Formula	Space group	System	Functional	Remark	Result
ZnO (wurtzite), Mg content 33.3% of cation sites	-	(0001) film at 0% biaxial strain, one quasi-random Zn32Mg16O48 cell	r2SCAN+rVV10	not checked against measurements	lattice constant a 3.239 Å; lattice constant c 5.158 Å
Al,F-codoped polar orthorhombic HfO$_{2}$ (Pca2₁) with Al on 3.12% of cation sites and F on 1.56% of anion sites	-	stress-free, one quasi-random Hf31AlO63F cell	HSE06	not checked against measurements	lattice constant a 5.253 Å; lattice constant b 5.023 Å; lattice constant c 5.059 Å
perovskite compound NdLuO$_{3}$	-	stress-free, space group Pnma, pseudocubic axes a ≤ b ≤ c	LDA	this method missed its lab check	lattice constant a 4.069 Å; lattice constant b 4.069 Å; lattice constant c 4.073 Å; volume per formula unit 67.39 Å³
Ruddlesden-Popper form of Sr$_{5}$Ti$_{4}$O$_{13}$	-	(001) film at -1% biaxial strain, space group Ccce, the ideal Ruddlesden-Popper cell's axes a ≤ b	r2SCAN+rVV10	not checked against measurements	lattice constant a 3.854 Å; lattice constant b 3.854 Å; lattice constant c 36.150 Å; volume per formula unit 268.45 Å³; mean bond angle at the anions that join octahedra 174.9 degrees
Zn+V co-substituted AlN in the zinc blende structure (cation site fractions: Zn 33.3%, V 16.7%)	-	stress-free, one quasi-random Al24Zn16V8N48 cell	r2SCAN+rVV10	not checked against measurements	lattice constant a 4.445 Å
ZrCuSi2	P4/nmm	-	r2SCAN	-	lattice constant a 3.689 Å; lattice constant c 9.088 Å
rock-salt Al$_{0.83}$Sc$_{0.17}$N doped with 16.7 at.% Lu (cation basis)	-	stress-free, one quasi-random Al32Sc8Lu8N48 cell	LDA	not checked against measurements	lattice constant a 4.231 Å
polar orthorhombic (Pca21) ZrO2 with Gd on 12.5% of the cation sites, Ge on 6.25% of the cation sites and compensating vacancies on 3.12% of the O sites	-	stress-free, one quasi-random Zr26Gd4Ge2O62 cell	PBEsol	not checked against measurements; the polar phase is strongly distorted	lattice constant a 5.250 Å; lattice constant b 5.103 Å; lattice constant c 5.127 Å
zinc and titanium co-doped GaN, rocksalt phase, at 4.17% and 4.17% of the cation sites, respectively	-	stress-free, one quasi-random Ga44Zn2Ti2N48 cell	LDA	not checked against measurements	lattice constant a 4.189 Å
layered hexagonal (held flat) AlN with Mg on 25% of the cation sites and Zr on 25% of the cation sites	-	stress-free, one quasi-random Al24Mg12Zr12N48 cell	r2SCAN	not checked against measurements	lattice constant a 3.495 Å; lattice constant c 4.365 Å
perovskite compound LaLuO$_{3}$	-	(001) film at -3% biaxial strain, space group P21/m, pseudocubic axes a ≤ b	LDA	not checked against measurements	lattice constant a 3.981 Å; lattice constant b 3.981 Å; lattice constant c 4.221 Å; volume per formula unit 66.89 Å³; mean bond angle at the anions that join octahedra 142.3 degrees; largest deviation of a cell angle from 90° 1.6 degrees
perovskite compound CaZrO$_{3}$	-	(110) film at -2% biaxial strain, space group Pnma, pseudocubic axes a ≤ b	LDA	not checked against measurements	lattice constant a 3.967 Å; lattice constant b 3.967 Å; lattice constant c 3.875 Å; volume per formula unit 60.93 Å³; mean bond angle at the anions that join octahedra 143.4 degrees; largest deviation of a cell angle from 90° 2.6 degrees